| Formula | Case | Method | Remark | ΔE_rxn (species adsorbed separately) [eV] |
|---|---|---|---|---|
| loss of one O atom from adsorbed N2O to the Rh(111) surface, leaving N2* and O*, at a chlorine precoverage of 6.0 atoms per nm² | 1.01 nm² cell | optB88-vdW//rev-vdW-DF2 | not checked against measurements | -2.13 |
| surface step Zr(CH3CH(CH2)CH3)Cl3* → ZrCl3* + CH3CH(CH2)CH3* on ZrAl3(110) (D023 structure, Al-terminated) | - | r2SCAN+rVV10//rev-vdW-DF2 | this method puts whole depositions too far uphill | 0.50 |